DFT results

rev-vdW-DF2 gives Ca3GaN3 (P4/mmm, tetragonal) a c33 of 150.0 GPa, a c44 of 38.24 GPa, a νH of 0.245, an isotropic aggregate VP of 6.353 km s⁻¹, a vt (polycrystal) of 3.693 km s⁻¹ and an elastic Debye temperature θD of 481.0 K. vdW-DF-cx gives isoferroplatinum (FePt3) (remark: not the ground state) a density of states within about 0.4 eV of the Fermi energy of 1.118 states/eV per atom, a spin polarisation of the electronic states near the Fermi level of -41.62 % and a maximum atom-resolved spin moment of 3.204 μ_B. When it is measured, the ordered moment is 3.3 μB (for Fe). r2SCAN gives LiInSSe (I2_12_12_1, orthorhombic) (+1.5% axial strain in the [100] direction) (remark: without LO-TO splitting) a highest phonon wavenumber at q = 0 (without LO–TO splitting) of 350 cm-1. PBEsol predicts that Cs2Be2Br5Cl (Cm, monoclinic) has a formation enthalpy of -1.57 eV/atom. rev-vdW-DF2 gives V4MoAl (P4/mmm, tetragonal) a density of states within about 0.2 eV of the Fermi energy of 0.829 states/eV per atom. PET-OMAD-S (machine-learned potential) predicts that Ba2GaSbO6 (Fm-3m) has a softest optical mode frequency at q = 0 (negative if unstable) of 125.0 cm-1, an orientation-averaged phonon thermal conductivity at 300 K of 5.588 W/mK and an average lattice thermal conductivity of the isotopically pure crystal at 300 K of 5.616 W/mK. AM05 gives ZrTi3N4O2 (Amm2) (remark: doubtful) an average electron effective mass of 0.28 m_0. SevenNet-0 (machine-learned potential) gives Hg2SnSiSb4 (I-4) a softest optical mode frequency at q = 0 (negative if unstable) of 24.19 cm-1. PBEsol+D3(BJ) gives Ba4Ga4Al3Si (I-42m, tetragonal) (remark: doubtful: it includes the strain energy of another functional's geometry) a formation enthalpy of -0.37 eV/atom. r2SCAN gives LaLuCu2O2Se2 (P4mm, tetragonal) a crystal density of 7.721 g/cm3, a mean nearest-neighbour (NN) spacing of 2.370 angstrom, a lattice constant a of 3.933 angstrom, a c lattice constant of 8.773 angstrom and a mean Se-site bond distance (CN = 4) of 2.500 angstrom. HISS predicts that TaNi5 (P-62m) (on the lattice of VNi5) has a density of states within about 0.2 eV of the Fermi energy of 0.476 states/eV per atom. PBEsol gives LaYO4 (P1, triclinic) (+1.5% equibiaxial strain in (010)) a static dielectric constant κ of 15.9. SevenNet-l3i5 (machine-learned potential) gives Ir3Zn (P4/mmm, tetragonal) an incompressibility of 188 GPa. MACE-MPA-0 (machine-learned potential) gives In2GaN3 (P3m1) (remark: without LO-TO splitting) a highest phonon wavenumber at q = 0 (without LO–TO splitting) of 639 cm-1. r2SCAN gives RuNiAl2 (Fm-3m, cubic) a c44 of 128.6 GPa, a νH of 0.286, an isotropic aggregate VP of 6.856 km s⁻¹, a vt (polycrystal) of 3.755 km s⁻¹ and an elastic Debye temperature θD of 536.9 K. PBEsol predicts that TiSiC2 (P3m1) (at 3 GPa) has a softest optical mode frequency at q = 0 (negative if unstable) of 203.0 cm-1, an orientation-averaged phonon thermal conductivity at 300 K of 88.27 W/mK, a κL (⊥ c, 300 K) of 104.5 W/mK, a lattice thermal conductivity parallel to c (300 K) of 55.85 W/mK and an average lattice thermal conductivity of the isotopically pure crystal at 300 K of 94.18 W/mK.